DFT results

r²SCAN+rVV10//rev-vdW-DF2 gives the reaction Ti(N(CH3)2)2Cl2(g) + 4 Si2H6(g) → TiSi2(s) + 2 CH3NCH2(g) + 2 SiH3Cl(g) + 2 H2(g) + 4 SiH4(g) (remark: this method missed its lab check, putting depositions too far uphill) an electronic reaction energy ΔE_r of 2.56 eV, a free energy change of the reaction at 200 °C, 1 bar of each gas of -0.61 eV, a free energy change of the reaction at 300 °C, 1 bar of each gas of -1.17 eV and a free energy change of the reaction at 400 °C, 1 bar of each gas of -1.72 eV.
r2SCAN meta-GGA gives TiBaO3 [P4mm] (tetragonal perovskite phase, stretched along [111] under uniaxial stress) (remark: in r2SCAN the structure is unstable, or nearly so, even before it's strained; the structure may change to another form before the highest stress) a true stress in tension at 15% strain of 12.6 GPa and a true stress in tension at 17.5% strain of 12.4 GPa.
rev-vdW-DF2 with HSE06 band edges predicts that vanadium (V, which isn't a vacancy) on Ga's site in zinc-blende GaSb [F-43m] (with the pure elements as reservoirs) (remark: an unsure finite-size correction; not checked against measurements) has a formation energy ΔE_f with the Fermi level at the center of the bandgap of 1.65 eV and an energetically most favorable charge state, Fermi level halfway between VBM and CBM of 0.00 e.
transition-state theory on RPBE//r²SCAN+rVV10 predicts that the reaction Ni(CO)4 → Ni(CO)3* + CO* (dissociative adsorption) on clean W(110) (1.13 nm² surface cell) (remark: r2SCAN+rVV10 missed its lab check on barriers; a lower path may exist) has a log10 of the rate constant in s⁻¹ from the adsorbed state at 100 °C of 11.1, a log10 of the rate constant in s⁻¹ from the adsorbed state at 200 °C of 11.5, a log10 of the rate constant in s⁻¹ from the adsorbed state at 300 °C of 11.7 and a log10 of the rate constant in s⁻¹ from the adsorbed state at 400 °C of 11.9.
r2SCAN meta-GGA predicts that a Zn atom (bonded to 4 O; 3.76 Å from the defect) at an O vacancy holding one H (charge -1; as H on metal; the missing O was bonded to 3 Ga; nearest metals Ga at 1.7 Å, Ga at 2.0 Å, Ga at 2.2 Å, Ga at 3.0 Å and Zn at 3.3 Å) in amorphous InGaZnO4 cooled from the melt at 3 K/ps (remark: such values missed their lab check; a learned potential made the glass; metals trap two of the electrons, and in HSE06 such forms are almost never as stable as charge +1) has a ⁶⁷Zn NMR quadrupolar coupling parameter C_Q of 13.6 MHz and a quadrupolar asymmetry parameter η_Q of 0.80.
rev-vdW-DF2 predicts that TaCl adsorbed on Al-terminated Al3Ta(110) precovered with 8.6 C per nm² (surface cell area 1.4 nm²) (remark: the surface itself rearranges; the layer has a lower arrangement that the search missed; may include a further rebuilding of the surface) has a shortest Ta–Al bond length between adsorbate and surface of 2.66 angstrom, a shortest Ta(adsorbate)–Ta(surface) bond length of 3.63 angstrom and a Ta-Cl bond length of the adsorbed species of 2.33 angstrom.
r²SCAN+rVV10 gives the ligand transfer Cl* + Sn(acac)2 → acac* + SnCl(acac), which hands acac to a top Ni atom (originally bonded to 5 Cl) on NiCl2 (10-14) (1.44 nm² surface cell) (remark: crowded by its periodic images) a zero-point correction to the adsorption energy before reaction of 0 eV.
HISS gives the fluorine–sulfur complex (F(N)–S(N)) in GaN (total magnetic moment 0 μB for q = +3 and 1 μB for q = +2, metastable configuration at q = +3) (remark: one charge is never the lowest (negative U); the pair isn't bound at some charges; one vibration describes it poorly; from an extrapolated curve; such values missed their lab check) a Huang–Rhys factor in charge state +2, starting from the geometry of charge state +3 of 45.
ωB97X-D3(BJ) gives the gas-phase reaction In(NH2)F2 + NH3 → In(NH2)2F + HF a distance between the newly bonded In and N atoms in the first product of 2.00 angstrom, a Mayer bond order of the first product's new indium–nitrogen bond of 1.11, an In Hirshfeld charge (first product) of 0.77 e, a length of the new hydrogen–fluorine bond in the second reaction product of 0.93 angstrom and a MBO of the newly formed H–F bond in product 2 of 0.97.
RPBE//rev-vdW-DF2 predicts that the H2O* → OH* + H* step on the (10-15) facet of Ru precovered with 1.2 DMPD per nm² (1.69 nm² cell, dmpd: 2,4-dimethylpentadienyl) (remark: the clean surface's cell may differ in width) has a change in transition-state energy from the clean surface, with both energies relative to the gas of 0.09 eV.
rev-vdW-DF2 predicts that an ordered monolayer of the thiol C8H18S (R-SH → RS* + H*, R = octyl, H* on a surface anion) on bare tetragonal SrTiO3(001), SrO-ended (3.3 molecules per square nanometre, with 1 in the computational cell) (remark: this kind of calculation missed its lab check; such changes were mostly too negative) has a work function shift ΔΦ on coating (vacuum-level step, excluding band bending) of 2.40 eV.
optB88-vdW//rev-vdW-DF2 predicts that MoO2I on Mo(111) (remark: the same calculation in rev-vdW-DF2 missed its lab check; a pose with a barely broken bond is lower; some starts fell apart, so it may be short-lived) has an energy of adsorption (negative = exothermic) of -7.00 eV and a formation energy referenced to solid Mo and gas-phase HI, H2O and H2 of -5.56 eV.
transition-state theory on RPBE//r²SCAN+rVV10 predicts that the ligand transfer F* + SiH2Cl2 → Cl* + SiH2FCl, which hands Cl to a top Al atom (originally bonded to 3 O and 3 F) on fluorinated α-Al2O3(0001), with 15.3 F per nm² (1.37 nm² cell) (remark: r2SCAN+rVV10 missed its lab check on barriers; a surface atom is also pulled from its site) has a lg(r/s⁻¹) per free surface site at 150 °C, starting from the gas at a pressure of 1 Torr of -41.6, a lg(r/s⁻¹) per free surface site at 250 °C, starting from the gas at a pressure of 1 Torr of -33.3 and a lg(r/s⁻¹) per free surface site at 350 °C, starting from the gas at a pressure of 1 Torr of -27.7.
r²SCAN with semicore states gives a Zn atom (bonded to 4 O at 1.93 to 2.06 Å) in amorphous gallium-zinc oxide (1:5 Ga:Zn) (pristine, quenched model 5) (remark: such values missed their lab check; a learned potential made the glass) a ⁶⁷Zn NMR quadrupolar coupling parameter C_Q of 14.2 MHz.
rev-vdW-DF2//r²SCAN+rVV10 predicts that the reaction H(g) → H(surface) on ZrN(100) surface carrying 1.2 adsorbed hydrogen atoms per nm², with no adsorbates beforehand (0.84 nm² surface cell) (remark: not checked against measurements) has a mean ΔE_rxn from zero up to this coverage of -2.52 eV.
r2SCAN meta-GGA predicts that an O atom (bonded to 1 In and 2 Ga; 3.20 Å from the defect) at an O vacancy (charge 0; the missing O was bonded to 2 In and 2 Zn; nearest metals Zn at 1.4 Å, In at 1.8 Å, Zn at 2.3 Å, In at 3.1 Å and Zn at 3.2 Å) in amorphous In-Ga-Zn-O (In:Ga:Zn = 1:3:2) (remark: not checked against measurements; a learned potential made the glass; with the core hole its sign may differ) has an O 1s XPS binding energy shift (initial-state approximation) referenced to the mean of all O sites in the defect-free film of -0.02 eV and an initial-state oxygen 1s core-electron binding energy minus that of the same atom without the defect of -0.11 eV.